Relaxed structures from a DFT study of the aqueous cleavage of the Si-N bond of Si(NH2)2(OH)-NHSiH3 (a cluster model of silicon nitride) by NH2OH (by its O); 3 further explicit waters

They can include metastable forms and fragments. Learned potentials proposed many of the starting structures.

An intermediate (18 H, 4 N, 5 O and 2 Si atoms, singlet), relaxed in B3LYP-D4 in a continuum of water:
29
pbc="F F F"
N -0.775 1.251 -0.911
Si -0.545 -0.584 -0.221
N -0.379 -2.532 0.329
O -0.968 -1.072 -1.777
N -1.815 -0.389 0.957
Si -2.712 0.976 1.516
O 2.534 0.495 -1.801
N 1.67 1.356 -2.547
O 1.481 1.831 1.637
O 2.668 -1.913 1.388
O 1.003 -0.312 0.141
H -1.664 1.446 -1.379
H -0.013 1.382 -1.615
H 0.357 -2.999 -0.209
H -1.229 -3.095 0.218
H -0.621 1.988 -0.216
H 0.633 2.057 2.048
H -1.829 2.072 2.007
H -3.564 1.575 0.454
H -3.581 0.525 2.63
H -2.037 -1.224 1.497
H 1.655 0.987 -3.503
H 2.15 2.26 -2.605
H 1.284 1.021 1.08
H -0.099 -2.609 1.311
H 3.398 -1.342 1.667
H -0.982 -2.018 -1.972
H 2.026 -1.298 0.914
H 1.954 0.165 -1.039
